| Compound | Space group | Method | Result |
|---|---|---|---|
| tetragonal calcium platinum copper germanide Ca2Pt4CuGe3 | P-4m2, no. 115 | r²SCAN | density of states at the Fermi level 0.53 per eV per atom |
| AlB2-type MnB2 | P6/mmm | r²SCAN | shortest B–B distance 1.73 Å; closest Mn–B contact distance 2.30 Å |
| rhombohedral Tl2VTe3O12 | R-3m, no. 166 | r²SCAN | effective mass of electrons 1.50 m0 |
| tetragonal Ca3LaPt4 intermetallic | P4/mmm, no. 123 | r²SCAN | spectral width of the indefinite-permittivity range 0.00 eV; average interband ε₂ between 800 and 2500 nm 23 |
| orthorhombic Y4BSe3 | Cmmm, no. 65 | r²SCAN | closest Y–B contact distance 2.60 Å; closest Y–Se contact distance 2.86 Å |
| monoclinic TeSe3O9 | Cc, no. 9 | r²SCAN shifted to the HSE06 gap | direct absorption edge (α = 1 μm⁻¹) 3.70 eV; computed blueshift of the absorption onset from the bandgap 0.04 eV; direct absorption edge (α = 10 μm⁻¹) 3.84 eV; linear absorption coefficient (direct transitions, 589 nm) 0.00 per μm; ideal solar cell efficiency for a 0.5 μm thick absorber with direct absorption only 0.5 % |
| monoclinic sodium yttrium molybdenum oxide Na3Y2MoO6 | C2/m, no. 12 | HSE06 | largest sphere-integrated Mo moment magnitude 1.78 Bohr magnetons |
| Ru2SnSi | P4/mmm | r²SCAN | bulk elastic modulus 221 GPa |
| orthorhombic Mg5RhIr2 intermetallic | Pbam, no. 55 | r²SCAN | average partial charge on magnesium by Bader partitioning 1.56 e; average partial charge on rhodium by Bader partitioning -2.10 e; average partial charge on iridium by Bader partitioning -2.84 e |
| CuGa2AsSe2 | I-4m2 | r²SCAN | normalized first moment of the occupied As 4s projected density of states about the VBM -11.63 eV; electron occupation of the 4p subshell per arsenic atom 3.7; normalized first moment of the occupied As 4p projected density of states about the VBM -3.75 eV; electron occupation of the 4p subshell per selenium atom 4.6; normalized first moment of the occupied Se 4p projected density of states about the VBM -3.88 eV |
| monoclinic RbTiSbO4 | P21/m, no. 11 | r²SCAN + SOC | spin splitting of the valence band 0.00 meV; valence-band spin-splitting strength αv 0.00 eV Å; SOC-induced conduction-band spin splitting 0.00 meV; k-linear conduction-band spin-splitting coefficient 0.00 eV Å |
| tetragonal TiIrPtAl intermetallic | I-4m2, no. 119 | r²SCAN | worst-axis resistivity scaling figure of merit ρ0 × λ 87.1 ×10⁻¹⁶ Ω m² |